We ran DFT (LDA) on NiC<sub>2</sub>N<sub>2</sub>Se<sub>2</sub> (C2/m) and found that its formation enthalpy is 0.4 eV atom⁻¹.
When IrLi<sub>2</sub>I<sub>6</sub> (P-31m) is calculated with SCAN+rVV10, the formation enthalpy is -0.9 eV atom⁻¹.
When the (10-10) surface plane of Pt<sub>5</sub>Co (P-62m) (t<sub>film</sub> = 16.4 Å) is calculated with PET-OMat-S (machine-learned potential), the γ<sub>surf</sub> is 2.0 J/m2.
When a Ca atom occupying a Sc lattice site in CrScS<sub>3</sub> (R-3) (1 out of 6) is calculated with DFT-r2SCAN, the lattice constant a is 6.283 angstrom, the unit-cell edge length c is 16.95 angstrom, the average distance from the impurity site to the 6 nearest atoms is 2.751 angstrom and the volume change per atom is 1.304 %.
When a neutral Zn vacancy in V2Pt9Zn (P4/mmm) (48-atom cell) is calculated with DFT-r2SCAN, the mean outward NN displacement Δr around the defect is -0.028 angstrom and the largest atomic shift in the host crystal is 0.034 angstrom.
We ran DFT (LDA) on a neutral In-site vacancy (site 3 of 3) in AlGa<sub>2</sub>In<sub>3</sub>P<sub>6</sub> (Pm) (24-atom simulation cell, with respect to the elemental phases) (remark: doubtful: it includes the strain energy of another functional's geometry) and found that its formation energy is 4.3 eV.
When the (001) surface plane of RbSbO<sub>2</sub> (C2/c) (t<sub>film</sub> = 9.3 Å) is calculated with DFT-HSE06, the electron affinity χ is 1.6 eV.
When Bi<sub>2</sub>GaY<sub>6</sub> (P-62m) is calculated with HSE12, the electronic density of states near the Fermi level (within about 0.4 eV) is 0.828 states/eV per atom.
We ran sX-LDA on GaAg<sub>2</sub>AuLa<sub>4</sub> (R-3m) and found that its electronic density of states near the Fermi level (within about 0.2 eV) is 0.965 states/eV per atom.
When the (110) surface plane of Ga<sub>4</sub>Cu<sub>2</sub>YCa (Amm2) (t<sub>film</sub> = 3.6 Å) is calculated with DFT (LDA), the calculated band-gap energy is 0.0 eV.
We ran DFT (LDA) on the (010) surface plane of In<sub>2</sub>PdSr<sub>2</sub> (C2/m) (t<sub>film</sub> = 8.8 Å) (remark: doubtful: it includes the strain energy of another functional's geometry) and found that its γ<sub>surf</sub> is 0.9 J/m2.
We ran PET-OMat-S (machine-learned potential) on neutral Ta on the Nb site in NbTa<sub>2</sub>TiC<sub>3</sub> (R3m) (28-atom simulation cell, with respect to the elemental phases) and found that its formation energy is -0.1 eV.
We ran r2SCAN+rVV10+SOC on AlNi<sub>4</sub>La<sub>2</sub>P<sub>3</sub> (P-4m2) and found that its electronic density of states near the Fermi level (within about 0.4 eV) is 0.534 states/eV per atom.
When ReTe<sub>2</sub> (P-1) is calculated with HSE12, the calculated direct band gap is 1.488 eV.
When a neutral Ge-on-Pd antisite (4-fold site) in CaPd2GeSi (P4/nmm) (40-atom cell) is calculated with DFT-r2SCAN, the mean outward NN displacement Δr around the defect is 0.055 angstrom and the largest atomic shift in the host crystal is 0.066 angstrom.
When a (11-20) slab of WTaC<sub>2</sub> (thickness ≈ 7 Å, Ti substituted for the outermost Ta) is calculated with DFT-PBEsol, the electronic density of states near the Fermi level (within about 0.2 eV) is 0.512 states/eV per atom, the spin polarisation in the vicinity of the Fermi level is 5.38 % and the highest spin moment of any atom is 0.040 μB.
We ran DFT-HSE06 on the (110) surface plane of ZnRu<sub>2</sub>V (Fm-3m) (t<sub>film</sub> = 8.4 Å) and found that its calculated band-gap energy is 0.0 eV.
We ran DFT-r2SCAN on the (10-10) surface plane of ZnPt<sub>2</sub>Rh (R-3m) (t<sub>film</sub> = 7.9 Å) (remark: doubtful) and found that its magnetic moment per atom is 0.3 μB/atom.
When Ta<sub>6</sub>CN<sub>5</sub> (Amm2) is calculated with DFT-PBEsol, the average volume per atom is 11 Å³ per atom.
We ran HSEsol on a 2D slab of MoTaS<sub>2</sub>Se<sub>2</sub> (P2/m) (1 layer thick) and found that its electronic density of states near the Fermi level (within about 0.2 eV) is 0.304 states/eV per atom.
We ran DFT-r2SCAN on a Ba atom occupying a Sr lattice site in ZnRh<sub>2</sub>Sr<sub>3</sub> (R-3c) (1 out of 12) and found that its electronic density of states near the Fermi level (within about 0.4 eV) is 0.427 states/eV per atom.
We ran DFT-r2SCAN on a neutral Zr-site vacancy in a sheet of ZrS<sub>2</sub>Br<sub>2</sub> (periodic cell with 30 atoms) and found that its electron affinity χ is 6.2 eV.
We ran rVV10 on a 2D slab of Pt<sub>2</sub>HfS<sub>2</sub>Se<sub>4</sub> (C2/m) (1 layer thick) and found that its cleavage energy is 0.4 J/m2.
When FrK2As (Fm-3m) is calculated with DFT-HSE06, the calculated max. energy gap near E<sub>F</sub> is 1.103 eV and the calculated E<sub>LUMO</sub> − E<sub>HOMO</sub> is 1.103 eV.
We ran HSE12 on the (110) surface of Sr3Al2Ge4 (C2/m) (11.8 Å film) and found that its calculated band-gap energy is 0.0 eV.
When an In atom occupying a Mg lattice site (site 2 of 2) in ZnMg<sub>3</sub>O<sub>4</sub> (C2/c) (1 out of 12) is calculated with DFT (LDA) (remark: doubtful: it includes the strain energy of another functional's geometry), the ΔE<sub>sub</sub> is 4.9 eV.
We ran OFR2 on a (010) slab of MgBaF<sub>4</sub> (roughly 7 angstroms thick) and found that its calculated direct band gap is 6.862 eV.
We ran r2SCAN+SOC on AgAuSr (Pnma) and found that its electronic density of states near the Fermi level (within about 0.4 eV) is 0.325 states/eV per atom.
When neutral Zr on the Rh site in CuRhZrSi<sub>2</sub> (I-4m2) (periodic cell with 25 atoms) is calculated with optB86b-vdW, the electronic density of states near the Fermi level (within about 0.4 eV) is 0.468 states/eV per atom.
We ran r2SCAN+D3(BJ) on AlGa<sub>3</sub>In<sub>2</sub>As<sub>6</sub> (Pmm2) and found that its calculated max. energy gap near E<sub>F</sub> is 0.655 eV and its calculated E<sub>LUMO</sub> − E<sub>HOMO</sub> is 0.655 eV.
When a Co atom occupying a Ga lattice site in ZnGaInO<sub>4</sub> (R3m) (1 out of 4) is calculated with r2SCAN+rVV10, the ΔE<sub>sub</sub> is 2.7 eV.
When Ge substituting for Bi in MgAgBi (P4/nmm) (1 in 8) is calculated with DFT (LDA) (remark: doubtful: it includes the strain energy of another functional's geometry), the ΔE<sub>sub</sub> is 0.2 eV.